B3PW91 predicts that CuCd2ScTe4 (space group Aem2) (remark: doubtful: it includes the strain energy of another functional's geometry) has an energy relative to the I-42m order of 7.256 meV/atom. r2SCAN meta-GGA predicts that Cu₂CdSnS₄ (space group C2) has an energy relative to the I-42m order of 4.394 meV/atom. HSE06 hybrid DFT predicts that Li₃AgI₄ (space group Pc) has an energy relative to the I-42m order of 0.323 meV/atom. PBE0 gives MgBeZn₂Se₄ (space group C2) (remark: doubtful: it includes the strain energy of another functional's geometry) an energy relative to the I-42m order of 8.399 meV/atom. r2SCAN meta-GGA gives ordered Cd₀.₇₅Hg₀.₂₅Te (space group Amm2) an energy relative to the I-42m order of -0.558 meV/atom. PET-MAD-S 1.6+D3(BJ) (machine-learned potential) predicts that NaLi₂AgI₄ (space group I4̄) has an energy relative to the I-42m order of -0.536 meV/atom. PBEsol+D3(BJ) gives Li₂HgSiSe₄ (space group C2) (remark: doubtful: it includes the strain energy of another functional's geometry) an energy relative to the I-42m order of 6.194 meV/atom. vdW-DF2 predicts that PdSn₃P₄ (space group Amm2) (remark: doubtful: it includes the strain energy of another functional's geometry) has an energy relative to the I-42m order of 22.59 meV/atom. PBEsol+D3(BJ) gives Cu₂CdSiTe₄ (space group C2) an energy relative to the I-42m order of 17.09 meV/atom.